rev-vdW-DF2 run on elementary step CH₃CH₂OH* → CH₂CH₂OH* + H* on Mo(110) precovered with 2.3 cyclopentadienyl groups per nm², simulation cell of 1.75 nm² in the surface plane (remark: not checked against measurements) finished: reaction energy (each species adsorbed separately) = -0.36 eV
RPBE//r2SCAN+rVV10 run on (0001) surface of β-Si₃N₄ terminated by NH₂ (6.0 nm⁻²) and NH (6.0 nm⁻²), etch step (*N)GeF3 + HF(g) → *NH + GeF4(g) (HF breaking the last Ge-N back bond; once the site has reacted with 2 HF; Ge in place of the reacting Si atom; the site also has a dative bond to *NH; the site also has a dative bond to *NH2), periodic slab with a lateral area of 1.50 nm² (remark: not checked against measurements; other bonds change too; the by-product is still bonded; the reference surface relaxed to a lower form) finished: reaction energy (from the separated reactants to the adsorbed products, before desorption) = -0.75 eV, desorption energy of the gaseous product = 0.46 eV
rev-vdW-DF2 run on the reaction Ni(cyclo[C(CHCH3)CHCHCHCH])(EtCp)* → Ni(EtCp)* + cyclo[C(CHCH3)CHCHCHCH]* on Al-terminated NiAl(100) (remark: this method puts whole depositions too far uphill; a bond is so stretched that an adsorbate may be little more than its pieces) finished: reaction energy (each species adsorbed separately) = -0.78 eV
r2SCAN+rVV10//rev-vdW-DF2 run on dissociation of adsorbed Mo(CO)₃ into adsorbed Mo(CO)₂ and CO on the Si-terminated Mo₅Si₃(110) surface (remark: this method puts whole depositions too far uphill) finished: reaction energy (each species adsorbed separately) = -0.11 eV
rev-vdW-DF2 run on SiH₂I₂* → SiH₂I* + I* on Si-terminated tetragonal WSi₂(112) with 5.6 I/nm² preadsorbed, simulation cell of 1.24 nm² in the surface plane (remark: not checked against measurements; the surface itself rearranges; the layer rearranges into a higher form than its reference, and a lower one may exist; an adsorbed state may be short-lived; the layer has a lower arrangement that the search missed; may include a further rebuilding of the surface) finished: reaction energy (each species adsorbed separately) = 0.62 eV
optB88-vdW//rev-vdW-DF2 run on CH₃NC(CH₃)NC* + O* → CH₂NC(CH₃)NC* + OH* on Co(0001) (remark: not checked against measurements) finished: reaction energy (each species adsorbed separately) = 0.46 eV
optB88-vdW//rev-vdW-DF2 run on elementary step *PO → *O + *P on Rh(100) (remark: not checked against measurements) finished: reaction energy (each species adsorbed separately) = 0.03 eV
RPBE//rev-vdW-DF2 run on the reaction RuO(OH)* + H* → RuO* + H2O* on Al/Ru-terminated RuAl(110) (remark: this method puts whole depositions too far uphill) finished: reaction energy (each species adsorbed separately) = 0.66 eV
optB88-vdW//rev-vdW-DF2 run on reaction Ru(dmbd)(CO)3* + O* → Ru(CH3C(CH)C(CH2)CH3)(CO)3* + OH* on Ru(10-15), dmbd: 2,3-dimethylbutadiene (remark: this method puts whole depositions too far uphill) finished: reaction energy (each species adsorbed separately) = -0.26 eV
rev-vdW-DF2 run on reaction ZrCpCl* → ZrCl* + (Cp)* on Al-terminated D023-ZrAl3(110) (remark: this method puts whole depositions too far uphill) finished: reaction energy (each species adsorbed separately) = 1.12 eV
r2SCAN+rVV10//rev-vdW-DF2 run on elementary step IrO(cod)(ads) → Ir(cod)(ads) + O(ads) on Ir(100), cod: 1,5-cyclooctadiene (remark: this method puts whole depositions too far uphill) finished: reaction energy (each species adsorbed separately) = -0.38 eV
RPBE//rev-vdW-DF2 run on fragmentation CH₃OH(a) → CH₃(a) + OH(a) on (210)-oriented HfSi with silicon termination (axis convention b < c < a) (remark: not checked against measurements) finished: reaction energy (each species adsorbed separately) = -0.60 eV
RPBE//r2SCAN+rVV10 run on α-cristobalite SiO2(101) with 4.9 single silanols per nm², reaction O-SiH2(NHtBu)* + O → O-SiH(NHtBu)* + OH (hydrogen abstraction by a radical; following O-H* + SiH2(NHtBu)2 → O-SiH2(NHtBu)* + tBuNH2; the grafted Si is bonded to one O of the surface), 1.63 nm² cell (remark: not checked against measurements) finished: reaction energy (from the separated reactants to the separated products) = -0.80 eV, reaction energy (from the separated reactants to the adsorbed products, before desorption) = -0.89 eV, desorption energy of the gaseous product = 0.09 eV
r2SCAN on r2SCAN+rVV10 geometries run on InGaZnO₄ in non-crystalline form, reaction In-O + HCl → In-Cl + H-O of one molecule with one In-O bond, one representative 2.09 Å In–O bond, attacked In bonded to 5 O, leaving O bonded to 1 Ga, 1 Zn and 1 In at 102° and 137° to the bond (remark: the same calculation in r2SCAN+rVV10 missed its lab check on reaction energies; a learned potential made the glass; other bonds change too; the search is unsure in glasses with a metal; the molecule falls apart with no barrier; the attacked bond doesn't fully break) finished: reaction energy (from the free gas and the empty glass, negative if favourable) = 1.23 eV